CuBeGaSe3 (Cm) was studied in r²SCAN, where its net spin moment equals 0.00 μB per atom.